{"compound": "(0001) Sc2Ni6Si surface", "space_group": "P-3m1, No. 164", "system": "15.9 Å thick layer", "method": "DFT-r2SCAN", "surface energy σ [J/m²]": 1.74}
{"compound": "(110) Cu2In2Sb surface", "space_group": "C2/m, No. 12", "system": "10.5 Å thick layer", "method": "DFT-HSE06", "remark": "doubtful: it includes the strain energy of another functional's geometry", "surface energy σ [J/m²]": 0.20}
{"compound": "Ta2CN", "space_group": "Cmc21", "system": "(110) surface, 8.2 Å film", "method": "r2SCAN+rVV10", "surface energy σ [J/m²]": 3.27}
{"compound": "(11-20) NaYTl2Cl6 surface", "space_group": "R-3, No. 148", "system": "7.5 Å thick layer", "method": "DFT-HSE06", "surface energy σ [J/m²]": 0.21}
{"compound": "(100) BaPd2Ag4 surface", "space_group": "I4/mmm, No. 139", "system": "7.0 Å thick layer", "method": "DFT-HSE06", "remark": "doubtful: it includes the strain energy of another functional's geometry", "surface energy σ [J/m²]": 0.66}
{"compound": "(010) BaAuSbSe3 surface", "space_group": "P21/m, No. 11", "system": "6.1 Å thick layer", "method": "r2SCAN+SOC", "remark": "doubtful: it includes the strain energy of another functional's geometry", "surface energy σ [J/m²]": 0.40}
{"compound": "(10-10) Al2C surface", "space_group": "P63/mmc, No. 194", "system": "13.5 Å thick layer", "method": "rVV10", "remark": "doubtful: it includes the strain energy of another functional's geometry", "surface energy σ [J/m²]": 1.23}
{"compound": "(11-20) PtAgBi6 surface", "space_group": "R-3, No. 148", "system": "3.5 Å thick layer", "method": "PET-MAD-S 1.6 (machine-learned potential)", "surface energy σ [J/m²]": 0.44}
{"compound": "(100) Tl2ZnSnSe4 surface", "space_group": "I-42m, No. 121", "system": "4.0 Å thick layer", "method": "DFT-PBEsol", "surface energy σ [J/m²]": 0.24}
{"compound": "(110) Ni5As surface", "space_group": "C2/m, No. 12", "system": "4.1 Å thick layer", "method": "LDA (VWN)", "remark": "doubtful: it includes the strain energy of another functional's geometry", "surface energy σ [J/m²]": 2.04}
{"compound": "(11-20) Hf3Ti2In3 surface", "space_group": "P63/mcm, No. 193", "system": "8.2 Å thick layer", "method": "DFT-r2SCAN", "surface energy σ [J/m²]": 1.82}
{"compound": "La6AlSb2", "space_group": "P-62m", "system": "(10-10) surface, 22.0 Å film", "method": "DFT-HSE06", "remark": "doubtful: it includes the strain energy of another functional's geometry", "surface energy σ [J/m²]": 0.73}
{"compound": "(101) Co5CuGa4 surface", "space_group": "P4/mmm, No. 123", "system": "11.1 Å thick layer", "method": "MACE-MPA-0 (machine-learned potential)", "surface energy σ [J/m²]": 2.08}
{"compound": "(100) CsNaHgTe2 surface", "space_group": "I-4m2, No. 119", "system": "11.9 Å thick layer", "method": "DFT (LDA)", "remark": "doubtful: it includes the strain energy of another functional's geometry", "surface energy σ [J/m²]": 0.31}
{"compound": "(11-20) LaPdSi surface", "space_group": "P63/mmc, No. 194", "system": "8.4 Å thick layer", "method": "DFT-PBEsol", "surface energy σ [J/m²]": 1.43}
{"compound": "Ir2CoPt", "space_group": "P4mm", "system": "(110) surface, 7.6 Å film", "method": "PET-OMat-S (machine-learned potential)", "surface energy σ [J/m²]": 2.54}
{"compound": "VW5Mo6", "space_group": "Immm", "system": "(001) surface, 6.6 Å film", "method": "DFT-HSE06", "remark": "doubtful: it includes the strain energy of another functional's geometry", "surface energy σ [J/m²]": 3.61}
{"compound": "(001) Y3Cu4Si2 surface", "space_group": "C2/m, No. 12", "system": "7.7 Å thick layer", "method": "HISS", "remark": "doubtful: it includes the strain energy of another functional's geometry", "surface energy σ [J/m²]": 1.20}
{"compound": "(010) ordered Sn0.4Ge0.6Te surface", "space_group": "Cm, No. 8", "system": "6.4 Å thick layer", "method": "DFT-HSE06", "remark": "doubtful: it includes the strain energy of another functional's geometry", "surface energy σ [J/m²]": 0.32}
{"compound": "(001) V surface", "space_group": "Fd-3m, No. 227", "system": "6.3 Å thick layer", "experimental value": "V (bcc, Im-3m): mean surface energy 2.5 J/m²", "method": "TM", "remark": "doubtful: it includes the strain energy of another functional's geometry", "surface energy σ [J/m²]": 3.29}
{"compound": "(100) Ba2TiSe4 surface", "space_group": "I4/mmm, No. 139", "system": "12.3 Å thick layer", "method": "optB88-vdW", "remark": "doubtful: it includes the strain energy of another functional's geometry", "surface energy σ [J/m²]": 0.55}
{"compound": "ZnV2O6", "space_group": "Amm2", "system": "(110) surface, 5.6 Å film", "method": "OFR2", "remark": "doubtful: it includes the strain energy of another functional's geometry", "surface energy σ [J/m²]": 0.47}
{"compound": "(100) Ti4CoCu3 surface", "space_group": "I4mm, No. 107", "system": "4.3 Å thick layer", "method": "PET-OMat-S (machine-learned potential)", "surface energy σ [J/m²]": 1.69}
{"compound": "(100) USbTe surface", "space_group": "P4/nmm, No. 129", "system": "10.6 Å thick layer", "method": "DFT-PBEsol", "surface energy σ [J/m²]": 0.97}
{"compound": "(110) YScCu surface", "space_group": "I4mm, No. 107", "system": "9.4 Å thick layer", "method": "DFT-r2SCAN", "surface energy σ [J/m²]": 1.10}
{"compound": "(101) BaZnSe2 surface", "space_group": "P42/m, No. 84", "system": "4.3 Å thick layer", "method": "DFT-HSE06", "surface energy σ [J/m²]": 0.32}
{"compound": "(11-20) TaNb2WC4 surface", "space_group": "R3m, No. 160", "system": "7.8 Å thick layer", "method": "r2SCAN+SOC", "remark": "doubtful: it includes the strain energy of another functional's geometry", "surface energy σ [J/m²]": 3.06}
{"compound": "(001) Ca2LaCu4Ga2 surface", "space_group": "C2/m, No. 12", "system": "16.1 Å thick layer", "method": "DFT-PBEsol", "surface energy σ [J/m²]": 0.87}
{"compound": "(11-20) CaPtGa surface", "space_group": "P-6m2, No. 187", "system": "10.7 Å thick layer", "method": "HISS", "remark": "doubtful: it includes the strain energy of another functional's geometry", "surface energy σ [J/m²]": 1.07}
{"compound": "(100) BaCaZnP2 surface", "space_group": "Cmc21, No. 36", "system": "6.3 Å thick layer", "method": "optB88-vdW", "remark": "doubtful: it includes the strain energy of another functional's geometry", "surface energy σ [J/m²]": 1.00}
{"compound": "(101) FeCu2Al4 surface", "space_group": "I4/mmm, No. 139", "system": "11.5 Å thick layer", "method": "WC", "remark": "doubtful: it includes the strain energy of another functional's geometry", "surface energy σ [J/m²]": 1.77}
{"compound": "BeZn2Te3", "space_group": "P3m1", "system": "(11-20) surface, 6.3 Å film", "method": "DFT-r2SCAN", "surface energy σ [J/m²]": 0.35}